Computed values

| compound | space group | functional | largest lasting moment of a d shell in the paramagnet [μB] | largest instantaneous moment of a d shell [μB] |
|---|---|---|---|---|
| VRhSb | F-43m | PBEsol+DMFT | 1.216 | 2.228 |